- NaMoIO6 in P21212: r2SCAN r2SCAN high-frequency relative permittivity 4.02
- F6 Na2 Ti1 in R3: r2SCAN r2SCAN high-frequency relative permittivity 2.00
- Cu2 In2 S1 Se3 in C2: r2SCAN r2SCAN high-frequency relative permittivity 11.84
- As2 Mg3 in Fdd2: r2SCAN r2SCAN high-frequency relative permittivity 7.98
- As4 B2 Be1 Si1 in I4̄: r2SCAN r2SCAN high-frequency relative permittivity 10.10
- 4H-ZnS: r2SCAN r2SCAN high-frequency relative permittivity 5.41; vs measured: ZnS (sphalerite, F-43m): electronic permittivity 5.2
- Lu2 S3 in R3̄c: r2SCAN r2SCAN high-frequency relative permittivity 5.76
- NH4In4IBr4 in Cm: r2SCAN r2SCAN high-frequency relative permittivity 6.03
- Br1 Cl2 Mg1 Na1 in Pnma: r2SCAN r2SCAN high-frequency relative permittivity 2.88
- defect chalcopyrite ZnIn₂Te₄: r2SCAN r2SCAN high-frequency relative permittivity 8.74
- Be10O7N2 in R3m: r2SCAN r2SCAN high-frequency relative permittivity 3.25
- Al3 Co1 O6 in R3: r2SCAN r2SCAN high-frequency relative permittivity 4.14